When a surface Si atom (bonded to 3 Si, and to N of the adsorbate; 0.4 Å below the adsorbate-free surface's top heavy atom; one of 2 alike) beside intact adsorbed SiH(NMe2)3 on clean Si(100)-p(2×2) with buckled dimers (surface concentration Γ = 0.85 nm⁻²) is calculated with HSE06 ΔSCF on r2SCAN+rVV10 geometries (remark: its lab check passed, but had no case like this; at best metastable, as a reacted form is lower), the Si 2p3/2 BE (vs. E_vac of the adsorbate-free surface, one-point calibration to experiment) is 105.20 eV and the XPS chemical shift of Si 2p3/2 from the substrate component is 0.91 eV. We ran RPBE ΔSCF on r2SCAN+rVV10 geometries on a Si atom (in ClSi; bonded to Cl, and to 3 Ru of the surface) of reacted SiH3Cl (split into ClSi (on Ru) and 3 × H (on Ru)) on bare Ru(0001) (coverage 0.99 per nm²) (remark: its lab check passed, but had no case like this; other products may be lower) and found that its Si 2p3/2 core-electron binding energy (CEBE) from EF on a scale anchored to one measured line is 99.79 eV. When a surface Si atom (bonded to 3 O, and to O of the adsorbate; 1.2 Å below the adsorbate-free surface's top heavy atom) beside reacted CO2 (inserted into a surface Si-O bond) on amorphous SiO2 with 4.1 OH groups/nm² (surface concentration Γ = 0.69 nm⁻²) is calculated with HSE06 ΔSCF on r2SCAN+rVV10 geometries (remark: its lab check passed, but had no case like this; one small patch, and a learned potential made the glass; the surface is metastable, as it has a lower form; other products may be lower), the Si 2p3/2 BE (vs. E_vac of the adsorbate-free surface, one-point calibration to experiment) is 109.33 eV and the XPS chemical shift of Si 2p3/2 from the substrate component is 0.42 eV. When a Si atom (in C6H15O3Si; bonded to 3 O, and to O of the surface) of reacted Si(OEt)4 (split into C6H15O3Si (on Mo and O) and C2H5O (on Mo)) on Mo(110), with half a layer of O in threefold hollows (2×1) (coverage 0.89 per nm²) is calculated with RPBE ΔSCF on r2SCAN+rVV10 geometries (remark: its lab check passed, but had no case like this; other products may be lower), the Si 2p3/2 core-electron binding energy (CEBE) from EF on a scale anchored to one measured line is 102.46 eV. We ran PBEsol ΔSCF on r2SCAN+rVV10 geometries on a Si atom (in Cl2Si; bonded to 2 Cl, and to 3 Co of the surface) of reacted SiHCl3 (split into Cl2Si (on Co), H (on Co) and Cl (on Co)) on adsorbate-free Co(0001) (surface concentration Γ = 1.19 nm⁻²) (remark: its lab check passed, but had no case like this; other products may be lower) and found that its Si 2p3/2 core-electron binding energy (CEBE) from EF on a scale anchored to one measured line is 100.44 eV. When a Si atom (in C3H9Si; bonded to 3 C, and to 3 W of the surface) of reacted SiHMe3 (split into C3H9Si (on W) and H (on W)) on adsorbate-free W(110) (surface concentration Γ = 0.88 nm⁻²) is calculated with PBEsol ΔSCF on r2SCAN+rVV10 geometries (remark: its lab check passed, but had no case like this; other products may be lower), the Si 2p3/2 core-electron binding energy (CEBE) from EF on a scale anchored to one measured line is 99.94 eV. We ran RPBE ΔSCF on r2SCAN+rVV10 geometries on a surface Si atom (bonded to 3 Si and 4 Ti, and to Al of the adsorbate; 0.6 Å below the adsorbate-free surface's top heavy atom) beside intact adsorbed AlMe3 on clean C54-TiSi2(001) slab (surface concentration Γ = 0.64 nm⁻²) (remark: its lab check passed, but had no case like this; the thin slab distorts; the surface is metastable, as it has a lower form; a bond of the surface opens) and found that its Si 2p3/2 core-electron binding energy (CEBE) from EF on a scale anchored to one measured line is 99.08 eV and its XPS chemical shift of Si 2p3/2 from the substrate component is 0.00 eV. When a Si atom (in Cl5Si2; bonded to 2 Cl and Si, and to N of the surface) of reacted Si2Cl6 (split into Cl5H2NSi2 (with NH2 from the slab, with no bond to the surface) and Cl (on Al)) on AlN(0001), with NH2 on three in four of the top Al atoms and NH3 on the rest (coverage 1.00 per nm²) is calculated with HSE06 ΔSCF on r2SCAN+rVV10 geometries (remark: its lab check passed, but had no case like this; the slab has an unscreened polarization field; the slab's own field lowers the top's lines by roughly 0.55 eV against the substrate's; other products may be lower), the Si 2p3/2 BE (vs. E_vac of the adsorbate-free surface, one-point calibration to experiment) is 106.87 eV.